First-principles data

[rev-vdW-DF2] the reaction WO2F2* → WO2F* + F* on Si-terminated tetragonal WSi2(112) precovered with 4.8 O per nm², 1.24 nm² cell (remark: the barrier may be too high, as the path starts above the reactants' lowest state; the saddle has no imaginary mode on a rigid slab; the surface itself rearranges): stretched W-F bond length in the TS geometry (bond breaking) = 1.96 Å, total net Bader charge of the adsorbed species in the TS geometry = -1.98 e, ΔE_ZPE‡ for the forward reaction = -0.02 eV